Calculated properties

Q: What does ωB97M-V/SMD//B3LYP-D4 give for the aqueous cleavage of the Si-Ge bond of Si(OH)2-Ge on an edge of a ten-atom cage cut from silicon and capped with H, as on a (100) face, with Si elsewhere (a cluster model of SiGe) by water (+3 explicit H2O, pure H2O, associative) (remark: this method missed its lab check)?
A: The G_rel of the reactant complex (RC) at 25 °C, with the infinitely separated reactants set to zero is 8.0 kJ mol⁻¹, the ΔG_TS1 relative to the sum of the isolated reactants (Si–O bond making, T = 25 °C) is 48.7 kJ mol⁻¹, the free-energy difference at 25 °C (first intermediate, an adduct, minus separated reactants) is 45.9 kJ mol⁻¹, the G(TS2) − G(separated reactants) for Si–Ge bond breaking with H transfer at 25 °C is 48.4 kJ mol⁻¹, the Gibbs energy of the 2nd intermediate with respect to the infinitely separated reactants at 25 °C (bond ruptured, new group attached to the centre) is 42.6 kJ mol⁻¹ and the free energy at 25 °C of the third activated complex (2 hydrogen transfers) with the separated reactants taken as zero is 47.0 kJ mol⁻¹.

Q: What does HISS give for an O vacancy with extra S near the Si(001)/SiO2 interface, model 2 (in the silicon, 0.8 Å away from interface 1) (remark: one site in one model; not checked against measurements)?
A: The passivation reaction energy (negative if exothermic) exchanging atoms with orthorhombic S8 (Fermi level at mid-gap of Si) is -1.22 eV and the passivation ΔE (exothermic negative) for reaction with H2S giving off H2, Fermi level at gap center of silicon is -0.73 eV.